Calculated properties

Crystal  Space group  Theory  Lowest zone-center optical phonon frequency (negative if imaginary) [cm^-1]
PbSi3C4  P3m1, trigonal  DFT (PBEsol)  86.28